DFT results

## indium monophosphide, P-on-In antisite paired with a P-on-In antisite (PIn–PIn), charge 0
r²SCAN results
remark: such values missed their lab check, which had only other elements; one k-point can split like atoms by about 0.3 eV
initial-state P 2p binding-energy shift from the perfect crystal (one atom 0.9 Å from the defect's centre): 0.07 eV
initial-state P 2p binding-energy shift from the perfect crystal (one atom 1.8 Å from the defect's centre): 0.92 eV
initial-state P 2p binding-energy shift from the perfect crystal (one atom 2.6 Å from the defect's centre): 0.49 eV
initial-state P 2p binding-energy shift from the perfect crystal (one atom 3.0 Å from the defect's centre, the lower in value of 2 sorts there): -0.56 eV
initial-state P 2p binding-energy shift from the perfect crystal (one atom 3.0 Å from the defect's centre, the higher in value of 2 sorts there): 1.62 eV
initial-state In 3d binding-energy shift from the perfect crystal (one atom 3.1 Å from the defect's centre): -0.12 eV